DFT results

Q: What does PBEsol ΔSCF on r2SCAN+rVV10 geometries give for a surface Y atom (bonded to 5 O, and to O of the adsorbate; 1.5 Å below the adsorbate-free surface's top heavy atom; one of 3 alike) beside the adsorbed product of the step OH* + MeSO3H → O3SMe* + H2O on hydroxylated bixbyite Y2O3(111), with 3.1 bridging OH per nm² (coverage 0.52 per nm²) (remark: its lab check passed, but had no case like this; the product may have lower forms; less sure for a transition metal in a compound)?
A: The Y 3d5/2 binding energy shift relative to the substrate peak is 0.20 eV.